DFT results

With r2SCAN meta-GGA, we obtain for Mo on the C site in silicon carbodiimide nitride (Aea2) a nearest-neighbour Mo–N distance, charge state -1 of 1.76 Å, a Mo displacement from the ideal lattice site, charge state -1 of 1.23 Å, a nearest-neighbour Mo–N distance, charge state -2 of 1.76 Å, a Mo displacement from the ideal lattice site, charge state -2 of 1.31 Å, a nearest-neighbour Mo–N distance, charge state -3 of 1.78 Å and a Mo displacement from the ideal lattice site, charge state -3 of 1.26 Å.